At the rev-vdW-DF2 level, PtSbSe in Pmn21 shows an electronic DOS in a window of about ±0.2 eV centered on the Fermi energy of 0.497 states/eV per atom.
According to r²SCAN+rVV10, SnWS<sub>2</sub>Se<sub>2</sub> in Cm, #8 has an electronic DOS in a window of about ±0.2 eV centered on the Fermi energy of 0.313 states/eV per atom.
At the TM level, MgYAuGa in F-43m, #216 (+1% uniaxial strain along [110]) (remark: doubtful) shows an electronic DOS in a window of about ±0.2 eV centered on the Fermi energy of 0.335 states/eV per atom and an average Fermi velocity of 8.193 10⁵ m/s.
According to HISS, NiAuTe in P4/nmm, #129 has an electronic DOS in a window of about ±0.2 eV centered on the Fermi energy of 0.312 states/eV per atom.
At the MS-PBEl level, B20 PdAl (+2.25% shear strain between [110] and [001]) shows an electronic DOS in a window of about ±0.2 eV centered on the Fermi energy of 0.259 states/eV per atom.
At the optB88-vdW level, Ba<sub>3</sub>MgO in Pm-3m, #221 (+2% biaxial strain in the (001) plane, other dimensions held) shows an electronic DOS in a window of about ±0.2 eV centered on the Fermi energy of 0.993 states/eV per atom, a strain energy per atom of 4.441 meV/atom and a ⟨σ<sub>∥</sub>⟩ (tension positive) of 1.107 GPa.
According to WC, ordered Ti<sub>2</sub>In<sub>0.5</sub>Ga<sub>0.5</sub> in C2/m, #12 has an electronic DOS in a window of about ±0.2 eV centered on the Fermi energy of 0.847 states/eV per atom.
At the HSE12s level, Y3InO in Pm-3m shows an electronic DOS in a window of about ±0.2 eV centered on the Fermi energy of 0.471 states/eV per atom.
At the r²SCAN+rVV10 level, ScAuZnIn in F-43m shows an electronic DOS in a window of about ±0.2 eV centered on the Fermi energy of 0.297 states/eV per atom and an average Fermi velocity of 8.503 10⁵ m/s.
According to mBEEF, VTaNbIr in F-43m, #216 has an electronic DOS in a window of about ±0.2 eV centered on the Fermi energy of 0.508 states/eV per atom.
Experiment gives unstrained Ni3Mn (Pm-3m) an ordered moment of 3.2 μB (for Mn, ordered alloy). According to LAK, L12 Ni<sub>3</sub>Mn in Pm-3m, #221 (on the lattice of Ni3Pd) has an electronic DOS in a window of about ±0.2 eV centered on the Fermi energy of 0.484 states/eV per atom, a spin polarisation in the vicinity of the Fermi level of -48.47 % and a largest local magnetic moment (spin contribution) of 3.796 μB.
At the optB88-vdW level, V<sub>2</sub>Co in I4/mcm, #140 shows an electronic DOS in a window of about ±0.2 eV centered on the Fermi energy of 1.160 states/eV per atom.
According to rSCAN, Zr<sub>3</sub>FeO in Pm-3m, #221 (on the lattice of Zr3TiO) has an electronic DOS in a window of about ±0.2 eV centered on the Fermi energy of 0.824 states/eV per atom, a spin polarisation in the vicinity of the Fermi level of -24.84 % and a largest local magnetic moment (spin contribution) of 3.096 μB.
According to r²SCAN+SOC, ZrCu2Hg in Fm-3m (on the lattice of ZrCu2Zn) has an electronic DOS in a window of about ±0.2 eV centered on the Fermi energy of 0.294 states/eV per atom and an average Fermi velocity of 5.819 10⁵ m/s.
According to GGA-PBEsol, NbAg<sub>2</sub> in P6/mmm, #191 (at 12 GPa) has an electronic DOS in a window of about ±0.2 eV centered on the Fermi energy of 0.288 states/eV per atom and an average Fermi velocity of 5.623 10⁵ m/s.
According to BEEF-vdW, ZrRuAg<sub>2</sub> in I4/mmm, #139 has an electronic DOS in a window of about ±0.2 eV centered on the Fermi energy of 0.414 states/eV per atom and an average Fermi velocity of 3.931 10⁵ m/s.